Simulation summary

1. Ge3SiO8 (space group Immm), neutral O vacancy (site 3 of 3), 36-atom cell: r²SCAN mean outward relaxation of the nearest neighbours around the defect -0.081 Å, maximum host-atom displacement 0.103 Å
2. Ba2SSe3 (space group Pc, #7): MACE-MPA-0+D3(BJ) (machine-learned potential) vt (polycrystal) 1.443 km/s, Debye temperature from elastic constants 152.7 K
3. willemite-II silicon nitride, neutral missing Si atom, 28-atom host supercell, Si-rich regime: PBEsol+D3(BJ) (remark: doubtful: it includes the strain energy of another functional's geometry) formation enthalpy 10.78 eV
4. aluminum oxide (space group R-3, #148), Ge on the Al site (site 1 of 3), dopant: Ge, 6.25%: PBE+D3 M_tot per cell 1 μ_B, max. atomic spin moment ms 0.238 μ_B
5. BO4Sb(110) (space group I41/amd, #141), 6.7 Å slab: r²SCAN average nearest-neighbour interatomic distance 1.591 Å, height difference between the highest and lowest nuclei in the film 6.315 Å, shortest nearest-neighbor distance 1.469 Å
6. RhRu2 (space group P-3m1, #164): LDA formation enthalpy 0.05 eV/atom
7. HfGeSi4N8 (space group I-4): mBJ (remark: doubtful) directionally averaged hole effective mass (harmonic mean) 2.132 m_e
8. AlAs2Ga2P (space group P3m1, #156): PET-OMAD-S (machine-learned potential) arithmetic mean of the Voigt and Reuss shear moduli 37.82 GPa, aggregate Young's modulus Y (VRH) 95.97 GPa, elastic stiffness c11 127.9 GPa, elastic stiffness c12 44.36 GPa, elastic stiffness c13 35.71 GPa, elastic stiffness c33 135.5 GPa
9. niobium metal(001), 11.6 Å slab: optB86b-vdW (remark: doubtful: it includes the strain energy of another functional's geometry) surface energy σ 2.69 J/m2; vs expt.: Nb (Im-3m): mean surface energy = 2.1 J/m² (high temperature, printed temperature unit doubtful)
10. CNNbTa (space group Cm, #8): PET-MAD-S 1.6 (machine-learned potential) lowest q = 0 optical phonon frequency ν_opt (minus sign if imaginary) 171.0 cm⁻¹
11. Ge3H, freestanding sheet, H → Cl in the outermost H layer: LDA workfunction 5.99 eV
12. Al2As12GaIn9 (space group Cm, #8): HSE06+D3(BJ) calculated bandgap energy 0.47 eV